Calculated properties

Crystal	Symmetry	Method	Result
NASICON-type KSn₂(PO₄)₃	-	r2SCAN	average vibrational frequency of the potassium atoms 116 cm-1; average vibrational frequency of the tin atoms 215 cm-1; average vibrational frequency of the phosphorus atoms 657 cm-1; average vibrational frequency of the oxygen atoms 515 cm-1
NdOF	Pnma	r2SCAN	average vibrational frequency of the neodymium atoms 149 cm-1; average vibrational frequency of the oxygen atoms 425 cm-1; average vibrational frequency of the fluorine atoms 225 cm-1
Ba3ZnIr2O9	P63/mmc	r2SCAN	average vibrational frequency of the barium atoms 98 cm-1; average vibrational frequency of the zinc atoms 155 cm-1; average vibrational frequency of the iridium atoms 194 cm-1; average vibrational frequency of the oxygen atoms 375 cm-1
Ba2IrO4	I41/acd	r2SCAN	average vibrational frequency of the barium atoms 108 cm-1; average vibrational frequency of the iridium atoms 176 cm-1; average vibrational frequency of the oxygen atoms 343 cm-1
WC-type MoN	P-6m2	r2SCAN	average vibrational frequency of the molybdenum atoms 207 cm-1; average vibrational frequency of the nitrogen atoms 440 cm-1
cubic MgCd₇Te₈	F-43m, #216	r2SCAN+rVV10	average vibrational frequency of the magnesium atoms 227 cm-1; average vibrational frequency of the cadmium atoms 95 cm-1; average vibrational frequency of the tellurium atoms 106 cm-1
monoclinic ZrSe₂	P2₁/m, #11	r2SCAN	average vibrational frequency of the zirconium atoms 158 cm-1; average vibrational frequency of the selenium atoms 150 cm-1
monoclinic GaTeS₃	P2₁/c, #14	r2SCAN+rVV10	average vibrational frequency of the gallium atoms 181 cm-1; average vibrational frequency of the tellurium atoms 108 cm-1; average vibrational frequency of the sulfur atoms 233 cm-1
monoclinic AgZn₃(CO₃)₄	C2, #5	r2SCAN	average vibrational frequency of the silver atoms 112 cm-1; average vibrational frequency of the zinc atoms 163 cm-1; average vibrational frequency of the carbon atoms 993 cm-1; average vibrational frequency of the oxygen atoms 516 cm-1
Bi6MnSe10	R-3m	r2SCAN+rVV10	average vibrational frequency of the bismuth atoms 74 cm-1; average vibrational frequency of the manganese atoms 121 cm-1; average vibrational frequency of the selenium atoms 122 cm-1
rhombohedral Ni₂MnTi₃(PO₄)₆	R3, #146	r2SCAN+U	average vibrational frequency of the nickel atoms 176 cm-1; average vibrational frequency of the manganese atoms 215 cm-1; average vibrational frequency of the titanium atoms 338 cm-1; average vibrational frequency of the phosphorus atoms 641 cm-1; average vibrational frequency of the oxygen atoms 510 cm-1
monoclinic La₄FeOS₆	Cm, #8	r2SCAN	average vibrational frequency of the lanthanum atoms 107 cm-1; average vibrational frequency of the iron atoms 191 cm-1; average vibrational frequency of the oxygen atoms 342 cm-1; average vibrational frequency of the sulfur atoms 212 cm-1
chalcopyrite AgGaSe₂	I-42d, #122	r2SCAN+rVV10	average vibrational frequency of the silver atoms 75 cm-1; average vibrational frequency of the gallium atoms 175 cm-1; average vibrational frequency of the selenium atoms 156 cm-1
tetragonal HfVGe	P4/nmm, #129	r2SCAN	average vibrational frequency of the hafnium atoms 129 cm-1; average vibrational frequency of the vanadium atoms 241 cm-1; average vibrational frequency of the germanium atoms 211 cm-1
manganosite (MnO)	-	r2SCAN+U	average vibrational frequency of the manganese atoms 186 cm-1; average vibrational frequency of the oxygen atoms 347 cm-1
cubic BaGd₂O₄	Fd-3m, #227	r2SCAN	average vibrational frequency of the barium atoms 109 cm-1; average vibrational frequency of the gadolinium atoms 135 cm-1; average vibrational frequency of the oxygen atoms 353 cm-1
orthorhombic BaSi₂O₅	Pnma, #62	r2SCAN	average vibrational frequency of the barium atoms 87 cm-1; average vibrational frequency of the silicon atoms 592 cm-1; average vibrational frequency of the oxygen atoms 501 cm-1
monoclinic Y₂MnCrO₆	P2₁/c, #14	r2SCAN+U	average vibrational frequency of the yttrium atoms 183 cm-1; average vibrational frequency of the manganese atoms 298 cm-1; average vibrational frequency of the chromium atoms 318 cm-1; average vibrational frequency of the oxygen atoms 427 cm-1
rhombohedral ZnMnF₆	R-3, #148	r2SCAN+U	average vibrational frequency of the zinc atoms 185 cm-1; average vibrational frequency of the manganese atoms 387 cm-1; average vibrational frequency of the fluorine atoms 325 cm-1
monoclinic Co₃O₂F₄	P2₁/c, #14	r2SCAN+U	average vibrational frequency of the cobalt atoms 245 cm-1; average vibrational frequency of the oxygen atoms 453 cm-1; average vibrational frequency of the fluorine atoms 296 cm-1
rhombohedral CaPt(BO₃)₂	R-3, #148	r2SCAN	average vibrational frequency of the calcium atoms 218 cm-1; average vibrational frequency of the platinum atoms 203 cm-1; average vibrational frequency of the boron atoms 893 cm-1; average vibrational frequency of the oxygen atoms 536 cm-1
cubic Mg₆CoO₈	Fm-3m, #225	r2SCAN+U	average vibrational frequency of the magnesium atoms 347 cm-1; average vibrational frequency of the cobalt atoms 362 cm-1; average vibrational frequency of the oxygen atoms 467 cm-1
orthorhombic Na₂ZnS₂	Ibam, #72	r2SCAN	average vibrational frequency of the sodium atoms 144 cm-1; average vibrational frequency of the zinc atoms 148 cm-1; average vibrational frequency of the sulfur atoms 211 cm-1
HgAu2F8	P4/mcc	r2SCAN	average vibrational frequency of the mercury atoms 91 cm-1; average vibrational frequency of the gold atoms 144 cm-1; average vibrational frequency of the fluorine atoms 307 cm-1